Computed values

Task: estimate the PET-OMAD-S+D3(BJ) (machine-learned potential) result for C₅H₉NO₆S (space group P1̄) (uniaxial [001] strain of +1.5%).
Answer: strain energy 0.187 meV atom⁻¹ and uniaxial normal stress (compression negative) 0.397 GPa

Task: estimate the r2SCAN meta-GGA result for CdPbSe₂ (space group P3m1) (at a pressure of 4 GPa).
Answer: orientationally averaged effective hole mass (harmonic average) 0.840 m0